Computed values

According to PET-OMAD-S (machine-learned potential), orthorhombic niobium palladium silicide (NbPdSi) [Pnma] (-2.4% biaxial strain in the (010) plane) has a strain energy of 14.24 meV/atom and a half-trace of the in-plane stress tensor (compression negative) of -6.644 GPa.

At the r²SCAN level, triclinic intermetallic ReWCr₁₀ [P-1] (+3% biaxial strain in the (001) plane) (remark: doubtful) shows a strain energy of 33.00 meV/atom.

According to r²SCAN, orthorhombic titanium niobium vanadium silicide (Ti₂NbVSi₄) [Pmmm] (-3% biaxial strain in the (010) plane) (remark: doubtful) has a strain energy of 32.18 meV/atom.

According to LDA, B2 IrAl [Pm-3m] (+3% uniaxial strain along [110], other dimensions held) has a strain energy of 15.28 meV/atom and a tension-positive uniaxial stress of 11.48 GPa.

According to SevenNet-l3i5 (machine-learned potential), Cu2ZnSnS4 [Pmn21] (+1.2% biaxial strain in the (010) plane) has a strain energy of 1.925 meV/atom and a half-trace of the in-plane stress tensor (compression negative) of 1.253 GPa.

At the PET-OMat-S+D3(BJ) (machine-learned potential) level, rhombohedral MgGeN₂ [R-3m] (+1% uniaxial strain along [1-100], other dimensions held) shows a strain energy of 1.251 meV/atom and a tension-positive uniaxial stress of 4.226 GPa.

According to MACE-MPA-0 (machine-learned potential), orthorhombic intermetallic RuNi₅ [Amm2] (+1.2% biaxial strain in the (010) plane) has a strain energy of 3.766 meV/atom and a half-trace of the in-plane stress tensor (compression negative) of 4.342 GPa.

At the SevenNet-0 (machine-learned potential) level, hexagonal intermetallic Mg₄Pt₂GaSn [P-6m2] (-0.5% uniaxial strain along [1-100]) shows a strain energy of 0.088 meV/atom and a tension-positive uniaxial stress of -0.290 GPa.